First-principles data

Calculations on an O atom (bonded to 1 In, 1 Ga and 1 Zn at 1.84 to 2.06 Å) in am-InGaZnO₄ (defect-free, quenched sample 3) with r2SCAN with semicore states (remark: such values missed their lab check; a learned potential made the glass) yield a ¹⁷O C_Q of 5.07 MHz. With HSE06 on r2SCAN geometries, we obtain for an O atom (bonded to 1 In, 1 Ga and 1 Zn; 2.64 Å from the defect) at interstitial H (charge -1; as a hydroxyl; nearest metals Ga at 2.2 Å, Zn at 2.2 Å, Ga at 2.5 Å, Zn at 2.6 Å and In at 3.1 Å) in amorphous In-Ga-Zn oxide (In:Ga:Zn = 4:2:3) (remark: such values missed their lab check; a learned potential made the glass; metals trap two of the electrons, and in HSE06 such forms are almost never as stable as charge +1; includes a lasting rearrangement of the glass) a ¹⁷O C_Q of 4.60 MHz. With r2SCAN, we obtain for an O atom (bonded to 3 In at 2.14 to 2.15 Å) in amorphous In2O3 (defect-free, quenched sample 1) (remark: such values missed their lab check; a learned potential made the glass) a ¹⁷O C_Q of 3.83 MHz and a ηQ of 0.39.